When body-centered cubic elemental tin is calculated with revPBE (remark: doubtful: it includes the strain energy of another functional's geometry), the energy relative to the β-tin structure is 32.93 meV/atom.